Calculated properties

Task: estimate the r2SCAN result for YBi5Ti3MoO18 in P1.
Answer: shear modulus of elasticity 54 GPa and elastic modulus (E) 134 GPa

Q: What does r2SCAN give for D019 Co<sub>3</sub>Pt?
A: The shear modulus of elasticity is 97 GPa and the elastic modulus (E) is 256 GPa.

Task: estimate the r2SCAN result for NaLaZn<sub>2</sub>O<sub>4</sub> in P2<sub>1</sub>/c, #14.
Answer: shear modulus of elasticity 44 GPa and elastic modulus (E) 113 GPa

Task: estimate the r2SCAN result for InBr3 in Fddd.
Answer: shear modulus of elasticity 7 GPa and elastic modulus (E) 18 GPa